DFT results

hydroxylated α-cristobalite SiO<sub>2</sub>(101) (single silanols, 4.9 OH/nm²), reaction O-H* + Al(iBu)3 → O-Al(iBu)2* + isobutane (first ligand exchange), in-plane supercell area of 1.63 nm² | r2SCAN+rVV10 (remark: not checked against measurements) | adsorption energy before reaction (negative if bound) -1.47 eV | reaction energy (from the separated reactants to the separated products) -2.66 eV | reaction energy (from the separated reactants to the separated products, at the best site found) -2.97 eV | reaction energy (from the separated reactants to the adsorbed products, before desorption) -2.98 eV | desorption energy of the gaseous product 0.33 eV
bixbyite scandium oxide, fluorine on the oxygen site, spin-polarized, total moment 1 μB at charge state 0 and 0 μB at charge state -1 | HISS | mass-weighted displacement ΔQ between the charge states (0/-1) 1.89 amu^½ Å | largest displacement of an atom between the charge states (0/-1) 0.13 Å